bare Si(100), with buckled dimers (p(2×2)), C atom (bonded to 3 H and C) of intact adsorbed EtOH, coverage 0.85 per nm² / r²SCAN ΔSCF on r²SCAN+rVV10 geometries (remark: not checked against measurements) / core-level C 1s binding-energy shift (relative to C bonded to 3 H and C in gaseous EtOH): 0.31 eV / initial-state part of the C 1s shift (relative to C bonded to 3 H and C in gaseous EtOH): 1.86 eV / final-state (screening) part of the C 1s shift (relative to C bonded to 3 H and C in gaseous EtOH): -1.55 eV
amorphous Si3N4 with areal densities of 4.3 × 10¹⁴ NH2/cm² and 4.3 × 10¹⁴ NH/cm², C atom (in CO; bonded to O, and to N and Si of the surface) of reacted CO (inserted into a surface Si-N bond), coverage 0.86 per nm² / HSE06 ΔSCF on r²SCAN+rVV10 geometries (remark: not checked against measurements; one small patch, and a learned potential made the glass; the surface is metastable, as it has a lower form; other products may be lower; less sure, as electrons probably drifted into a level that the hole pulls down) / core-level C 1s binding-energy shift (relative to C bonded to O in gaseous CO): -5.72 eV
pristine Ir(111), C atom (bonded to 3 H and C) of intact adsorbed (1,3-cyclohexadiene)(methylcyclopentadienyl)iridium, coverage 0.98 per nm² / PBEsol ΔSCF on r²SCAN+rVV10 geometries (remark: not checked against measurements; partly dissociated, with a bond stretched by over 18%) / core-level C 1s binding-energy shift (relative to C bonded to 3 H and C in gaseous Ir(MeCp)(chd), after adding the adsorbate-free surface's work function): -0.39 eV
bare NiSi(010), in the setting Pnma, whose b is the shortest axis, C atom (in C2F3O; bonded to 3 F and C) of reacted CF3COOH (split into OH (on Si) and C2F3O (on Ni and Si)), coverage 0.89 per nm² / RPBE ΔSCF on r²SCAN+rVV10 geometries (remark: not checked against measurements; the thin slab distorts; the surface is metastable, as it has a lower form; other products may be lower) / core-level C 1s binding-energy shift (relative to C bonded to 3 F and C in gaseous CF3COOH, after adding the adsorbate-free surface's work function): -3.48 eV
pristine Ru(0001), C atom (bonded to 2 F and C, and to Ru of the surface; C-F 1.35 to 1.36 Å, C-C 1.44 Å, C-surface Ru 2.07 Å) of intact adsorbed hexafluorobutadiene, coverage 0.99 per nm² / PBEsol ΔSCF on r²SCAN+rVV10 geometries (remark: not checked against measurements) / core-level C 1s binding-energy shift (relative to C bonded to 2 F and C in gaseous C4F6, after adding the adsorbate-free surface's work function): -2.96 eV
hydroxylated m-ZrO2(-111) at a bridging OH coverage of 4.5 nm⁻², C atom (bonded to 3 H and C) of intact adsorbed EtOH, coverage 0.75 per nm² / HSE06 ΔSCF on r²SCAN+rVV10 geometries (remark: not checked against measurements; a bond of the surface opens) / core-level C 1s binding-energy shift (relative to C bonded to 3 H and C in gaseous EtOH): -0.64 eV
α-Al2O3 (0001) (hydroxylated, bridging OH: 15.3 nm⁻²), C atom (in C4H10AlO; bonded to 3 H and C; one of 2 alike) of the adsorbed product of the step O-H* + AlMe2(OiPr) → O-AlMe(OiPr)* + CH4, coverage 0.73 per nm² / r²SCAN ΔSCF on r²SCAN+rVV10 geometries (remark: not checked against measurements; the product may have lower forms) / core-level C 1s binding-energy shift (relative to C bonded to 3 H and C in gaseous AlMe2(OiPr)): -1.31 eV / initial-state part of the C 1s shift (relative to C bonded to 3 H and C in gaseous AlMe2(OiPr)): -0.62 eV / final-state (screening) part of the C 1s shift (relative to C bonded to 3 H and C in gaseous AlMe2(OiPr)): -0.69 eV
non-crystalline SiO2 carrying 4.1 OH per nm² of surface, C atom (in C2H8NSi; bonded to 3 H and N; one of 2 alike) of the adsorbed product of the step O-SiH(NMe2)2* → O-SiH2(NMe2)* + MeN=CH2 (earlier: SiH(NMe2)3 binds at O-H and loses NMe2 as HNMe2), coverage 0.69 per nm² / HSE06 ΔSCF on r²SCAN+rVV10 geometries (remark: not checked against measurements; one small patch, and a learned potential made the glass; the surface is metastable, as it has a lower form; the product may have lower forms) / core-level C 1s binding-energy shift (relative to C bonded to 3 H and N in gaseous SiH(NMe2)3): 0.30 eV
non-crystalline HfO2 carrying 6.7 OH per nm² of surface, C atom (in CH2O; bonded to 2 H and O, and to O of the surface) of reacted HCHO (turned into CH3O2 (with OH from the slab, on Hf)), coverage 0.84 per nm² / HSE06 ΔSCF on r²SCAN+rVV10 geometries (remark: not checked against measurements; one small patch, and a learned potential made the glass; other products may be lower) / core-level C 1s binding-energy shift (relative to C bonded to 2 H and O in gaseous HCHO): -2.66 eV
SiO2/4H-SiC stack with (0001) and (000-1) interfaces (model 4), C atom (bonded to 3 Si at 1.78 to 1.79 Å; 0.0 Å from the defect's centre; 0.9 Å into the 4H-SiC from the interface at the C face (000-1) of 4H-SiC) at a C dangling bond (backed by three Si) (charge -1; 0.9 Å into the 4H-SiC from the interface at the C face (000-1) of 4H-SiC) in a stack / PBEsol ΔSCF on HSE06 geometries (remark: atoms' shifts narrowly missed their lab check; one small model of the interface) / core-level C 1s binding-energy shift (relative to the mean line inside the 4H-SiC without the defect): -1.92 eV / initial-state part of the C 1s shift (relative to the mean line inside the 4H-SiC without the defect): -1.87 eV / final-state (screening) part of the C 1s shift (relative to the mean line inside the 4H-SiC without the defect): -0.05 eV
bare TiN(100), C atom (bonded to 3 H and N; one of 8 alike) of intact adsorbed Hf(NMe2)4, coverage 0.86 per nm² / RPBE ΔSCF on r²SCAN+rVV10 geometries (remark: not checked against measurements; the hole is probably overscreened in this small cell) / core-level C 1s binding-energy shift (relative to C bonded to 3 H and N in gaseous Hf(NMe2)4, after adding the adsorbate-free surface's work function): -1.73 eV
bare a-InGaZnO4 surface, C atom (bonded to 3 H and C; 2.1 Å above the adsorbate-free surface's top heavy atom) of intact adsorbed InEt3, coverage 0.86 per nm² / r²SCAN ΔSCF on r²SCAN+rVV10 geometries (remark: not checked against measurements; one small patch, and a learned potential made the glass; at best metastable, as a reacted form is lower) / core-level C 1s binding-energy shift (relative to C bonded to 3 H and C in gaseous InEt3): -0.21 eV / initial-state part of the C 1s shift (relative to C bonded to 3 H and C in gaseous InEt3): 0.80 eV / final-state (screening) part of the C 1s shift (relative to C bonded to 3 H and C in gaseous InEt3): -1.01 eV
pristine Co(0001), C atom (in C3H7ClSi; bonded to 2 H and 2 C) of reacted Si(nPr)Cl3 (split into C3H7ClSi (on Co) and 2 × Cl (on Co)), coverage 1.19 per nm² / r²SCAN ΔSCF on r²SCAN+rVV10 geometries (remark: not checked against measurements; other products may be lower; the hole is probably overscreened in this small cell; a charge-transfer final state, so the main line may lie higher) / core-level C 1s binding-energy shift (relative to C bonded to 2 H and 2 C in gaseous Si(nPr)Cl3, after adding the adsorbate-free surface's work function): -1.27 eV / final-state (screening) part of the C 1s shift (relative to C bonded to 2 H and 2 C in gaseous Si(nPr)Cl3, after adding the adsorbate-free surface's work function): -1.54 eV
bare RuAl(110), C atom (in CO; bonded to O, and to 2 Ru of the surface) of reacted tricarbonyl(2,3-dimethylbutadiene)ruthenium (split into C8H10O2Ru (on Al and Ru) and CO (on Ru)), coverage 1.00 per nm² / r²SCAN ΔSCF on r²SCAN+rVV10 geometries (remark: not checked against measurements; other products may be lower) / core-level C 1s binding-energy shift (relative to C bonded to O and Ru in gaseous Ru(dmbd)(CO)3, after adding the adsorbate-free surface's work function): -2.84 eV / initial-state part of the C 1s shift (relative to C bonded to O and Ru in gaseous Ru(dmbd)(CO)3, after adding the adsorbate-free surface's work function): 0.05 eV / final-state (screening) part of the C 1s shift (relative to C bonded to O and Ru in gaseous Ru(dmbd)(CO)3, after adding the adsorbate-free surface's work function): -2.89 eV
4H-SiC, O–As defect pair (O_C–As_Si), 4H polytype, charge +1, on the C site with 4 Si at 1.88 to 1.90 Å and the Si site with 4 C at 1.88 to 1.89 Å, atom: C with 3 Si at 1.85 to 1.90 Å and 1 As at 1.97 Å, 2.0 Å from the defect / r²SCAN ΔSCF (remark: such values missed their lab check) / core-level C 1s binding-energy shift (relative to the same site in the perfect crystal): 0.59 eV / core-level C 1s binding-energy shift (relative to the mean over C's sites in the perfect crystal): 0.56 eV / initial-state part of the C 1s shift (relative to the same site in the perfect crystal): 0.78 eV / final-state (screening) part of the C 1s shift (relative to the same site in the perfect crystal): -0.19 eV
pristine W(110), C atom (bonded to H and 2 C, and to W of the surface) of intact adsorbed Ru(EtCp)2, coverage 0.88 per nm² / PBEsol ΔSCF on r²SCAN+rVV10 geometries (remark: not checked against measurements; partly dissociated, with a bond stretched by over 18%) / core-level C 1s binding-energy shift (relative to C bonded to H, 2 C and Ru in gaseous Ru(EtCp)2, 1.43, 1.43 and 2.18 Å from its heavy neighbours, after adding the adsorbate-free surface's work function): -1.02 eV